Computed values

[LDA] hafnium titanate [P-42_1m, No. 113], +1% biaxial strain parallel to (001), zero out-of-plane strain: harmonic mean of the directional hole effective masses = 2.649 m0
[HSE06+D3] Ga5Al3Se7S [P3m1, No. 156], external pressure of 2 GPa: ΔV/V = -6.712 %
[PBEsol+D3] LaAlSe3 [R-3c, No. 167]: volume per atom = 23.4 Å3/atom
[vdW-DF2] Nb2Ir2GaBi [I-42d, No. 122]: harmonic mean of the directional hole effective masses = 0.527 m0